Simulation summary

HSE06-D3(BJ)//r2SCAN+rVV10 with a ωB97M-V cluster correction gives the etch step (*Si)3Si• + HCl(g) → (*Si)3SiCl + H(g) (the dangling bond taking Cl from HCl) on Si(111) terminated with one F per outermost Si atom (1.15 nm² cell) (remark: r2SCAN+rVV10 missed its lab check on barriers; semilocal DFT tends to lower or remove radicals' barriers) an activation barrier (from the adsorbed state) of 1.08 eV, a transition-state energy (relative to the separated reactants) of 0.83 eV and a reverse barrier (from the adsorbed products) of 0.49 eV.